trirutile magnesium antimonate, neutral Mg vacancy (V_Mg), 36-atom simulation cell by PBE (remark: doubtful: the moment doesn't fit the electron count, so bands are partly filled on this k-mesh) → cell spin magnetic moment 1.047 Bohr magnetons, maximum spin magnetic moment on a single atom 0.338 Bohr magnetons